{"formula": "Mg5Co2Ni6Zn3", "sg": "#166", "xc": "r²SCAN", "bulk modulus B [GPa]": 110}
{"formula": "NaMg3Fe2H12", "sg": "#224", "xc": "r²SCAN", "E_f [eV per atom]": -0.22}
{"formula": "La2ZnRhSe6", "sg": "P21/c", "xc": "r2SCAN+rVV10", "density [g/cm^3]": 6.72, "energy relative to competing phases [meV per atom]": 59, "cohesive energy E_c [eV per atom]": 4.66}
{"formula": "MnAl2VSe5", "sg": "#6", "xc": "r²SCAN", "site magnetic moment (max.) [μ_B]": 4.33, "saturation magnetisation μ_0M_s [T]": 0.00, "E(lowest non-FM order) − E(FM) [meV per magnetic atom]": -98}
{"formula": "Co3(AsO4)2", "sg": "#2", "xc": "r2SCAN+U", "shear modulus [GPa]": 32, "Young's modulus (Y) [GPa]": 84}
{"formula": "LaMnAlO4", "sg": "#62", "xc": "r2SCAN+U", "density [g/cm^3]": 4.81, "energy relative to competing phases [meV per atom]": 82}
{"formula": "HgSn8", "sg": "#166", "case": "start: HSE06", "xc": "G0W0 from HSE06 with spin-orbit coupling", "energy margin of the class assignment at the G0W0 level [eV]": 0.11, "E_inv (G0W0, negative for inverted bands) [eV]": -0.38, "lasting inversion energy from one-shot GW [eV]": 0.00}
{"formula": "CuMnSbO4F2", "sg": "#33", "xc": "r2SCAN+U", "mean atomic volume [A^3/atom]": 11.1}
{"formula": "Li3FeN2", "sg": "#122", "xc": "r²SCAN", "mean atomic volume [A^3/atom]": 9.0}
{"formula": "GdGaO2", "sg": "#166", "xc": "r²SCAN", "density [g/cm^3]": 6.72, "energy relative to competing phases [meV per atom]": 105, "cohesive energy E_c [eV per atom]": 5.82, "N(E_F) [per eV per atom]": 0.08}
{"formula": "Co2Sn13", "sg": "P-1", "xc": "PBEsol+DMFT at 600 K with a fixed double counting", "spectral weight on magnetic ions normalised to the total at the poorer edge of the DMFT energy gap, assigned 0 if there is no gap or a broad band sets it [%]": 0.00}
{"formula": "Mg4Sc3Ti5S16", "sg": "R-3m", "case": "double counting: fixed, bands: r2scan, kelvin: 600", "xc": "r2SCAN+DMFT at 600 K with a fixed double counting", "spectral weight on magnetic ions normalised to the total at the poorer edge of the DMFT energy gap, assigned 0 if there is no gap or a broad band sets it [%]": 0.00}